Computed values

- NaCl-type cesium fluoride: r²SCAN bulk modulus 26 GPa [experiment: bulk modulus 25 GPa]
- H2SO4 [C2/c]: r²SCAN+D4 density 2.20 g/cm³, energy above competing phases -32 meV/atom